Calculated properties

We ran LDA on TiNbNi2Zn2 in No. 164 (10 GPa) and found that its mean atomic volume is 12.1 Å³ per atom.

We ran r²SCAN on ordered BeS0.5Se0.5 in No. 122 (+0.8% uniaxial strain parallel to [100]) and found that its elastic strain energy is 0.346 meV atom⁻¹ and its stress along the uniaxial loading direction (positive for tension) is 0.934 GPa.